First-principles data

Formula, Case, Method, Effective coordination number of Er, Mean bond length of Er [Å], Effective coordination number of Zr, Mean bond length of Zr [Å], Effective coordination number of O, Mean bond length of O [Å]
Er-doped antipolar orthorhombic Pbca ZrO2 with 6.25% Er on the cation sites and 1.56% charge-compensating O vacancies on the O sites, "εxx = εyy = 0% referred to the polar phase's (111) plane, this phase's own lowest-energy orientation, one SQS realization, Zr30Er2O63", r²SCAN+rVV10, 6.4, 2.250, 6.7, 2.148, 3.4, 2.151